Calculated properties

Compound, System, Functional, Remark, Result
"substrate-free ZrO₂ film with a thickness of 8 cation layers, cut parallel to the (011) plane of the polar Pca21 crystal", "polar along c, 1 O removed from each face per 38 Å² cell and 2 F added per O removed, polarity labels refer to the as-cut slab", r²SCAN on r²SCAN+rVV10 geometries, "not checked against measurements; the film left that phase as it relaxed, and what it became depends on the search; the bare film is only metastable", "energy change from the bare film (per O replaced by 2 F, taking up HF and giving off H2O, negative if favorable) -3.087 eV"
a free-standing (101) film of 8 cation layers cut from polar orthorhombic (Pca21) Hf0.5Zr0.5O2, "polar axis c, Hf and Zr in alternate planes, with 3 H2O taken up on each face and 1 × (H⁺ taken off on the positive face and H⁺ added on the negative face) per 37 Å² cell", r²SCAN on r²SCAN+rVV10 geometries, not checked against measurements; the bare film is only metastable, "energy change from the bare film (per cell, taking up H2O, negative if favorable) -9.647 eV"
"substrate-free HfO₂ film with a thickness of 6 cation layers, cut parallel to the (100) plane of the polar Pca21 crystal", "top and bottom surfaces each losing 2 O per 25 Å² cell and gaining 2 F per O lost, polar direction c", one-shot HSE06 on r²SCAN+rVV10 orbitals and geometries, not checked against measurements; the bare film is only metastable, "energy change from the bare film (per O replaced by 2 F, taking up HF and giving off H2O, negative if favorable) -2.055 eV; change in ionisation energy from the bare film (from the bulk band edge, mean of both faces) 1.42 eV"
a free-standing (001) film of 6 cation layers cut from θ (C2/m) Al2O3, "indexed on a 11.8 × 2.9 × 5.6 Å cell, 2×1 cell, with 3 HF taken up on each face per 34 Å² cell", PBEsol on r²SCAN+rVV10 geometries, not checked against measurements, "energy change from the bare film (per HF taken up, negative if favorable) -2.091 eV"